DFT results

* Co1 Ru1 Sc2 (P4/mmm, #123), Co-site Mn, substituted fraction x = 1/8: r2SCAN ΔE_sub -0.72 eV
* Cu5 Mo1 (R-3c, #167), neutral Cu vacancy defect (next to 9 Cu and 3 Mo), 36-atom simulation cell: r2SCAN+SOC DOS near EF (about ±0.4 eV) 0.765 states/eV per atom
* Fe3Co (I4/mmm), neutral Co vacancy, 32-atom cell, Fe-rich: SCAN+rVV10 (remark: doubtful: it includes the strain energy of another functional's geometry) defect formation energy 2.45 eV
* Ba2 Cu1 Ir1 (R3m, #160): r2SCAN DOS near EF (about ±0.4 eV) 0.617 states/eV per atom